[HSE06 hybrid DFT] Pb2PtBr6 in P2_1/c, #14: computed energy band gap = 2.49 eV